Mn2RuNbO6 (space group R3) by MACE-MPA-0 (machine-learned potential) (remark: not the ground state) => elastic constant C44 54.05 GPa, Poisson's ratio (Hill average) 0.362, longitudinal speed of sound in a polycrystal 6.289 km/s, transverse speed of sound in a polycrystal 2.922 km/s, elastic Debye temperature 431.2 K